Simulation summary

## GeBiSbSe$_{4}$, 2D sheet
GGA-PBEsol results
mean NN distance: 2.780 Å
z$_{max}$ − z$_{min}$ of the atomic positions: 10.36 Å
a: 3.993 Å
mean first-shell distance ⟨R⟩ for the Se site: 2.889 Å

## PbCs$_{2}$ClF$_{6}$ (space group Fm-3m)
GGA-PBEsol results
V/N: 22.4 A^3/atom

## lead calcium tin oxide PbCaSn$_{2}$O$_{6}$ (space group I-42m)
r²SCAN results
theoretical smallest direct gap: 2.840 eV

## YAg2GaH8 (space group I-4)
GGA-PBEsol results
mass density: 5.294 g/cm3

## TiSiC$_{2}$ (space group P3m1)
GGA-PBEsol results
VRH shear modulus G: 80.69 GPa
Hill-averaged Young's modulus: 212.3 GPa
C$_{11}$: 345.2 GPa
C$_{12}$: 112.8 GPa
C$_{13}$: 111.7 GPa

## orthorhombic perovskite rubidium niobate, -1.2% axial strain in the [001] direction
GGA-PBEsol results
total energy per atom referenced to zero strain: 1.104 meV per atom
σ$_{uniaxial}$ (tensile > 0): -1.931 GPa

## ordered Hg$_{0.5}$Zn$_{0.5}$Se (space group P3m1), +2% biaxial (0001) strain at constant perpendicular cell length
r²SCAN results
theoretical band-gap energy: 0.00 eV

## sodium tantalum oxide (space group R-3)
GGA-PBEsol results
remark: doubtful
theoretical smallest direct gap: 4.838 eV
experimental value: NaTaO3 (orthorhombic perovskite, Pnma): band gap 4.0 eV

## intermetallic Mn$_{2}$CoPt (space group P4/mmm), using the Mn$_{2}$CoNi cell parameters
TPSS results
density of states within about 0.2 eV of the Fermi energy: 0.588 states/eV per atom
mean carrier speed at the Fermi energy: 3.490 10⁵ m/s
spin polarization near E$_{F}$: 52.00 %
max. atomic spin moment m$_{s}$: 3.268 Bohr magnetons

## ZrVTi2Ge2Si6 (space group C2)
PET-OMat-S (machine-learned potential) results
formation energy from the elements: -0.46 eV atom⁻¹

## bismuth ruthenium aluminum oxide Bi$_{2}$RuAlO$_{6}$ (space group P4/mmm)
MACE-MPA-0 (machine-learned potential) results
VRH shear modulus G: 49.77 GPa
Hill-averaged Young's modulus: 136.9 GPa
C$_{11}$: 266.2 GPa
C$_{12}$: 137.8 GPa
C$_{13}$: 143.1 GPa
C$_{33}$: 260.1 GPa

## ordered Hg$_{0.25}$Mg$_{0.75}$S$_{0.75}$Se$_{0.25}$ (space group P3m1)
GGA-PBEsol results
formation energy from the elements: -1.05 eV atom⁻¹